DFT results

cubic LiSr$_2$(CN$_2$)Br$_3$ [Fd$\bar{3}$m, No. 227], H$_\text{i}$ defect, in the growth that favours it most / r²SCAN with HSE06 band edges / formation energy E$_f$ of the defect with charge +1 for a Fermi level at the top of the valence band -1.01 eV / formation energy E$_f$ of the defect with charge 0 for a Fermi level at the top of the valence band 2.94 eV / formation energy E$_f$ of the defect with charge -1 for a Fermi level at the top of the valence band 5.34 eV
monoclinic rhodium arsenide RhAs$_2$ [P2$_1$/c, No. 14], Si$_\text{As}$ defect, site 4e at 0.16 0.13 0.82, in the growth that favours it most / r²SCAN with HSE06 band edges / formation energy ΔE$_f$ with the Fermi level at the center of the bandgap 0.57 eV
tetragonal barium silver gold antimonide Ba$_2$AgAu$_4$Sb$_3$(1 1 2) [P$\bar{4}$m2, No. 115], top layer AuSb, then Ba$_2$AgAu$_2$Sb / r²SCAN+rVV10 / WF 3.9 eV
orthorhombic lead selenide PbSe(0 0 1) [Cmcm, No. 63], top layer PbSe, then PbSe / r²SCAN+rVV10 / surface energy per unit area 0.5 J m-2